Calculated properties

With r2SCAN+rVV10, we obtain for Cr2Li2O7 [P2_1/c, No. 14] a compression modulus of 47 GPa.
Calculations on Os4Ti5 [R-3, No. 148] with DFT-r2SCAN yield a shear modulus μ of 126 GPa and a tensile modulus of 321 GPa.
With DFT-r2SCAN, we obtain for zircon-type HfSiO4 a crystallographic density Dx of 6.97 g/cc, a ΔE vs. competing phases of -41 meV/atom and an E_coh of 7.19 eV per atom. Measurements on it find a density of 6.976 g/cm³ (hafnon, zircon type, from X-ray cell).
Calculations on InGa7As8 [F-43m] with r2SCAN+rVV10 yield a compression modulus of 72 GPa.
With DFT-HSE06, we obtain for PoO(TeO3) [Pnma] a computed direct band gap of 3.94 eV.
With DFT-r2SCAN, we obtain for OsV15B16 [Pmm2, No. 25] a magnetization M of 0.00 Bohr magnetons per atom.
With DFT-r2SCAN, we obtain for YCo5 [P6/mmm] a formation energy per atom of -0.07 eV per atom.
With r2SCAN+rVV10, we obtain for MgBiSrSbO6 [R3, No. 146] a magnetization M of 0.00 Bohr magnetons per atom.
With DFT-r2SCAN, we obtain for Nb2Co12P7 [P-6] a compression modulus of 241 GPa.
With DFT-r2SCAN, we obtain for Tc3Si [P4_2/n, No. 86] a shear modulus μ of 104 GPa and a tensile modulus of 278 GPa.
With DFT-r2SCAN, we obtain for the (01-12) surface of Ni2Si [P-3m1] (no spin) (remark: perhaps lowered by a distortion) a surface energy of 1.71 J m-2.
With DFT-r2SCAN, we obtain for B1 MgSe a magnetization M of 0.00 Bohr magnetons per atom.
Calculations on alpha-Bi2O3 [P21/c] with r2SCAN+U yield a computed direct band gap of 2.97 eV. When Bi2O3 (β, tetragonal, P-421c) is measured, the band gap is 2.58 eV.
Calculations on TiBeZnSr4BaN6 [P4/nmm, No. 129] with DFT-r2SCAN yield a crystallographic density Dx of 4.67 g/cc, a ΔE vs. competing phases of 34 meV/atom and an E_coh of 4.46 eV per atom.
Calculations on ZrMgS2 [P6_3/mmc, No. 194] with DFT-r2SCAN yield a formation energy per atom of -1.69 eV per atom.
Calculations on Ba8ScHf3Ta4O24 [P3m1] with DFT-r2SCAN yield a crystallographic density Dx of 7.96 g/cc, a ΔE vs. competing phases of 55 meV/atom and an E_coh of 6.87 eV per atom.